DFT results

PbGe3 (No. 12) by hybrid DFT (HSE06) => ΔE_f 0.19 eV/atom
Sc2As2STe5 (No. 160) by r2SCAN+rVV10 => ΔE_f -0.82 eV/atom
Li2BaSrAs2 (No. 164) by DFT-PBEsol => ΔE_f -1.02 eV/atom
LaRh2Pt3 (No. 65) by r2SCAN+SOC => ΔE_f -0.66 eV/atom
BiInSe3 (No. 11) by DFT-PBEsol => ΔE_f -0.42 eV/atom
Na2SrSnTe4 (No. 121) by DFT-PBEsol => ΔE_f -0.83 eV/atom
GaAlPBi (No. 25) by DFT (r2SCAN) => ΔE_f -0.20 eV/atom
Cd4S2SeTe (No. 121) by OFR2 (remark: doubtful: it includes the strain energy of another functional's geometry) => ΔE_f -0.63 eV/atom
ScCo3C (No. 221) by DFT (r2SCAN) => ΔE_f -0.19 eV/atom
Nb3CrRu4 (No. 229) by PET-OMat-S (machine-learned potential) => ΔE_f -0.07 eV/atom
Sc3C (No. 193) by hybrid DFT (HSE06) (remark: doubtful: it includes the strain energy of another functional's geometry) => ΔE_f -0.33 eV/atom
In3Al3N2As4 (No. 156) by MACE-MPA-0 (machine-learned potential) => ΔE_f -0.16 eV/atom